Simulation summary

Q: What does r²SCAN give for tetragonal B2AsP (I-42d)?
A: The ΔEf is -0.29 eV/atom.

Q: What does r²SCAN give for the (100) facet of cubic Zr3N4 (Fd-3m) (remark: may be polar)?
A: The γ_surf is 2.10 J/m2.